Cu1 In1 S1 Te1 (I212121); HSE06+D3; heat of formation -0.43 eV per atom
B6 Co23 (Fm-3m); r2SCAN meta-GGA; heat of formation -0.09 eV per atom
S2 Sb1 Sc3 (C2/c); r2SCAN meta-GGA; heat of formation -1.70 eV per atom
Ir1 Ni1 Sc1 Si3 (I4/mmm); r2SCAN meta-GGA; heat of formation -0.70 eV per atom
MgCuSn (F-43m); r2SCAN meta-GGA; heat of formation -0.19 eV per atom
Ga3 In1 Se4 (P63mc); r2SCAN+rVV10; heat of formation -0.65 eV per atom
Mn9 O16 Zn3 (P-4m2); r2SCAN+rVV10; heat of formation -2.06 eV per atom
Mg3ZnS4 (I-42m); r2SCAN meta-GGA; heat of formation -1.47 eV per atom
TcAl3 (Immm); r2SCAN+rVV10; heat of formation -0.36 eV per atom
La3 Mg7 Tl4 (Immm); r2SCAN meta-GGA; heat of formation -0.30 eV per atom
ThSi2-type YSi2 (I41/amd); r2SCAN meta-GGA; heat of formation -0.57 eV per atom
Au6 Ga1 Mg2 (P42/mnm); r2SCAN meta-GGA; heat of formation -0.37 eV per atom
H2 Ir1 Sn1 Sr1 (P63/mmc); r2SCAN meta-GGA; heat of formation -0.58 eV per atom
Ag1 As1 Ca1 (P-62m); r2SCAN meta-GGA; heat of formation -0.90 eV per atom
Hf7 Rh3 (P4/mmm); r2SCAN meta-GGA; heat of formation -0.58 eV per atom
clinopyroxene ZnSiO3 (C2/c); r2SCAN meta-GGA; heat of formation -2.46 eV per atom; vs lab value: formation enthalpy = -1262 kJ/mol (monoclinic, 298 K)
Al1 Nb1 O4 (P2/c); r2SCAN meta-GGA; heat of formation -3.08 eV per atom
Ge1 O5 Te1 (P21); r2SCAN meta-GGA; heat of formation -1.28 eV per atom
Cl7 Dy2 Rb1 (Pnma); r2SCAN+rVV10; heat of formation -2.68 eV per atom
Ge2 In2 O7 (C2/m); HSE06 hybrid DFT; heat of formation -1.69 eV per atom
Al2 C1 S1 (I-42d); r2SCAN meta-GGA; heat of formation -0.72 eV per atom
Ti5Nb3 (Pmm2); r2SCAN meta-GGA; heat of formation 0.05 eV per atom
Pt1 S1 Sn1 (Pca21); r2SCAN meta-GGA; heat of formation -0.66 eV per atom
Sb2 Se5 Sn2 (Pnma); r2SCAN meta-GGA; heat of formation -0.34 eV per atom; vs lab value: Sb2 Se5 Sn2 (phase not stated): formation enthalpy = -338.6 kJ/mol (298 K, EMF)